Calculated properties

Crystal & Space group & Functional & Volume [Å³/atom] \\
\hline
Sn7GeAs8Se8 & P2 & r2SCAN+D3(BJ) & 28.9 \\
Ag$_{2}$GaBO$_{4}$ & I$\bar{4}$, #82 & HSE06 hybrid DFT & 11.3 \\
AuSi$_{2}$P$_{3}$ & Imm2, #44 & r2SCAN meta-GGA & 19.1 \\
In$_{3}$As$_{2}$Sb & P31m, #157 & DFT (PBEsol) & 30.3 \\